When MoMnCo6 in Pmm2, orthorhombic is calculated with r2SCAN, the mean atoms-in-molecules (AIM) charge on Mo is 0.56 e, the mean atoms-in-molecules (AIM) charge on Mn is 0.56 e and the mean atoms-in-molecules (AIM) charge on Co is -0.19 e.

We ran HSE06 on Li3SbO3 in I-43m, cubic and found that its theoretical band gap Eg is 3.95 eV.